Calculated properties

r2SCAN predicts that Pb2Hg2Se3Te (P3m1) has an electron effective mass of 0.16 m0.